DFT results

Formula  Space group  Functional  Result
Ca<sub>5</sub>Au<sub>3</sub>(112) slab  I4/mcm  r²SCAN  electron work function 2.8 eV
BaSm<sub>2</sub>Mo<sub>4</sub>O<sub>16</sub>  C2/c  HSE06  calculated density 5.34 g cm⁻³